At the r2SCAN+rVV10 level, the ligand transfer F* + BCl3 → Cl* + BFCl2, which hands Cl to a top Hf atom (originally bonded to 5 F and 3 O; already with 2 Cl in place of as many F; already 2.8 Å from its original site) on fluorinated monoclinic HfO2(-111), with 18.3 F per nm² (1.31 nm² cell) (remark: this method missed its lab check on barriers; a higher saddle may lie on the way; other bonds change too; the starting surface has a lower form; the surface is metastable, as it has a lower form) shows an activation energy from the adsorbed state of 0.20 eV and an overall barrier including desorption (largest rise from any state to a later one) of 1.11 eV.
According to PBEsol ΔSCF on HSE06 geometries, an O atom (bonded to 3 Al at 1.72 to 2.00 Å; 1.9 Å from the defect's centre; 2.9 Å into the amorphous Al2O3 from the interface at the N face (000-1) of GaN) at interstitial H (charge +1; 3.5 Å into the amorphous Al2O3 from the interface at the N face (000-1) of GaN) in a stack of Al2O3 on GaN(0001) (remark: atoms' shifts narrowly missed their lab check; one small model of the interface; the glass has partly ordered; includes a wider rearrangement of the stack) has a ΔBE (O 1s, same atom, with defect minus without) of 0.61 eV, an O 1s core-level shift in the initial-state approximation, with respect to the same atom in the absence of the defect of 0.74 eV and a final-state relaxation contribution to the O 1s BE shift vs. the same atom with no defect of -0.13 eV.
At the HSE06 level, a Si dangling bond back-bonded to three O atoms near the interface of SiO2 on Si0.75Ge0.25(110) strained to Si (4.3 Å into the amorphous SiO2 from interface 2, total charge 0, reaction: Si• + H2 → Si-H + H) (remark: one path at one site in one model; the reactants have a lower arrangement; this method missed its lab check) shows a forward activation energy of 0.22 eV.
At the harmonic transition-state theory on optB88-vdW//rev-vdW-DF2 level, the reaction Hf(Cp)* + H* → Hf* + CpH* on Si-terminated HfSi(210) (axes b < c < a) (remark: the same calculation in rev-vdW-DF2 missed its lab check on barriers; only an estimate, as no saddle converged) shows a base-10 logarithm of the per-site forward rate constant in s⁻¹ at 200 °C and unit coverages of -18.1, a base-10 logarithm of the per-site forward rate constant in s⁻¹ at 300 °C and unit coverages of -12.7, a base-10 logarithm of the per-site forward rate constant in s⁻¹ at 400 °C and unit coverages of -9.0 and a common logarithm of the rate constant of the back reaction in s⁻¹ per site, at 300 °C and unit coverages of 7.5.
According to HSE06-D3(BJ)//r2SCAN+rVV10 with a ωB97M-V cluster correction, the etch step (*O)3SiF + H2O(g) → (*O)2SiF(OH) + *OH (H2O breaking the Si-O back bond) on SiO2 (amorphous, free surface OH: 1.4 nm⁻²) (at the Si that starts bonded to F at 1.58, O at 1.62, O at 1.64 and O at 1.66 Å, whose 1.66 Å bond breaks, 1.45 nm² cell) (remark: r2SCAN+rVV10 missed its lab check on barriers; a higher saddle may lie on the way; one patch of a glass that a learned potential made; one site of one small amorphous model; the surface is metastable, as it has a lower form) has an activation energy from the adsorbed state of 0.77 eV, a relative TS energy (separated reactants = 0) of 0.08 eV and an activation energy of the reverse reaction of 1.75 eV.
At the optB88-vdW//r2SCAN+rVV10 level, the reaction Hf(MeCp)2Me(OMe) → C14H19HfO* + H* (by C-H scission; Hf(MeCp)2Me(OMe) = methoxo(methyl)bis(methylcyclopentadienyl)hafnium) at a full inhibitor layer of (dimethylamino)trimethylsilane (bound by SiMe3(NMe2) → SiC5H14N* + ½ H2; 2.0 per nm²) on W(110) (clean surface) (1.48 nm² cell) (remark: not checked against measurements; the inhibitors move aside, over an unknown barrier; the top may be a constrained point on the way into the layer) shows an E_TS − E(separated reactants) of 0.03 eV and a ΔE_TS, inhibited minus uninhibited surface, each at its best site of 2.27 eV.
At the r2SCAN+rVV10 level, the reaction In(CH3)3(g) + H* → In(CH3)2* + CH4(g) (exchange with a surface group; the molecule's C atom bonds to the surface group's H atom, and the rest of the molecule stays on the surface) at a surface P atom on H-passivated In0.5Ga0.5P(001) with a 2×2 reconstruction (one H on each dimer, 1.28 nm² cell) (remark: not checked against measurements; one random arrangement of the alloy) shows an activation energy from the adsorbed state of 0.81 eV, a saddle-point energy relative to the separated reactants of -0.23 eV, a barrier for the back reaction of the adsorbed products of 1.31 eV and an overall energy barrier including desorption (largest rise from any state to a later one) of 0.81 eV.
At the r²SCAN level, Mn at the symmetric [1-100] tilt grain boundary with (11-23) boundary plane in hcp Ru (substituting for Ru 1.2 Å from the boundary plane, one solute atom per 0.83 nm²) (remark: this method missed its lab check) shows an E_seg relative to a substitutional site in bulk Ru (negative if bound) of -0.35 eV.